Computed values

According to PBE, La2MgIn9 in #164 (+3% biaxial strain in the (0001) plane) has an average DOS within approximately ±0.4 eV of the Fermi level of 0.586 states/eV per atom and an average in-plane normal stress (+ tensile, − compressive) of 2.451 GPa.
According to PBE, wurtzite InSb in P63mc (+1% biaxial strain in the (11-20) plane, other dimensions held) has a strain energy per atom of 1.914 meV/atom and an average in-plane normal stress (+ tensile, − compressive) of 0.831 GPa.